Calculations on AgPdCrO4 (Imma, #74) with r2SCAN+U yield a Cr–O nearest-neighbor distance of 1.99 Å, a Pd–O nearest-neighbor distance of 2.04 Å and an Ag–O nearest-neighbor distance of 2.18 Å.
Calculations on electron carriers in BaAl4Sb2O12 (I4/m, #87) with HSE06+SOC yield a maximum power factor divided by relaxation time at room temperature of 2.7 ×10¹⁰ W/(m K² s), a maximum power factor divided by relaxation time at 600 K of 7.3 ×10¹⁰ W/(m K² s) and a maximum power factor divided by relaxation time at 900 K of 13 ×10¹⁰ W/(m K² s).
Calculations on CaMg2N2 (P-3m1, #164) with DFT-r2SCAN yield a one-dimensional rms displacement of Ca atoms at 298 K of 0.080 Å, a one-dimensional rms displacement of Mg atoms at 298 K of 0.072 Å and a one-dimensional rms displacement of N atoms at 298 K of 0.073 Å.
Calculations on AlVSbO6 (P42nm) with r2SCAN+U and HSE06 yield a peak electromechanical coupling k² of the shear thickness mode of 0.1 %, a max. e31,f (clamped film) of 0.29 C/m² and a maximum thin-film energy harvesting figure of merit of 0.46 GPa.
As measured, Bi2PdO4 (P4/ncc) has a density of 8.7 g/cm³ (CuBi2O4 type). Calculations on Bi2PdO4 (P4/ncc, #130) with DFT-r2SCAN yield an E above hull of 0.0 meV atom⁻¹, a crystal binding energy relative to isolated atoms of 3.96 eV/atom, a mass density of 8.77 g/cm^3 and a heat of formation with spin-orbit effects included of -0.984 eV/atom.
With HSE06+SOC, we obtain for electrons in TaP (I41md) a maximum power factor divided by relaxation time at room temperature of 30 ×10¹⁰ W/(m K² s), a maximum power factor divided by relaxation time at 600 K of 82 ×10¹⁰ W/(m K² s) and a maximum power factor divided by relaxation time at 900 K of 110 ×10¹⁰ W/(m K² s).
With PBEsol+SOC, we obtain for 1T-SiTe2 (P-3m1, #164) a temperature coefficient of resistivity at room temperature of 0.35 % per K, an electrical resistivity at 77 K of 13 micro-ohm cm, an electrical resistivity ρ at room temperature of a 8 nm wire oriented along the most favourable of the three axes of 65 micro-ohm cm, a current-weighted average electron MFP ⟨ℓ⟩ at room temperature of 3.7 nm, a Drude lifetime τD at room temperature of 5.3 fs and an electronic heat conductivity λe at room temperature by the Wiedemann–Franz–Lorenz law of 11 W m⁻¹ K⁻¹.
With r2SCAN+U, we obtain for Sr4Fe3MoO12 (P4/mmm, #123) a magnetization M of 0.20 μB per atom.